First-principles data

gaseous ReCl3⁻, sextet, anion of: rhenium trichloride by ωB97X-D3(BJ) (remark: a ground state's spin is unsure; the ion may have a lower form) => ZPE 0.070 eV